Calculated properties

Calculations on InAl2As2Sb [Imm2, #44] (-0.8% axial strain in the [010] direction) with HSE06 yield a theoretical bandgap energy of 1.42 eV. Calculations on V3PdCu3Mg [P4mm] (+1.2% biaxial strain in the (001) plane) with PBE yield a theoretical bandgap energy of 0.00 eV. Calculations on Al2GaP3 [Imm2, #44] with r²SCAN yield a theoretical bandgap energy of 1.92 eV. Experiment gives InSe (R3m) a band gap of 1.25 eV (γ, single crystal, 298 K, PL peak energy, exfoliated multilayer flake about 20 nm thick, photoluminescence). Calculations on γ-InSe [R3m] with HSE06+D4 yield a theoretical bandgap energy of 1.01 eV. Calculations on ordered Cs0.6Rb0.4Br0.4I0.6 [I4/mmm, #139] (+0.8% axial strain in the [001] direction) with r2SCAN+rVV10 yield a theoretical bandgap energy of 4.20 eV. In the lab, SiC (α, P63mc) shows a band gap of 3.03 eV (0 K, indirect). With GFN1-xTB (tight binding), we obtain for 14H-silicon carbide a theoretical bandgap energy of 2.19 eV. Calculations on AgNi [P4/mmm, #123] with r²SCAN yield a theoretical bandgap energy of 0.00 eV. Calculations on Au3Cu3Sn2 [P-6m2, #187] (+1% (0001) biaxial strain) with r2SCAN+SOC yield a theoretical bandgap energy of 0.00 eV.